Computed values

formula, method, mean energy of a set of vacancies [eV]
full-Heusler Ni₂TiSn, r²SCAN, 0.54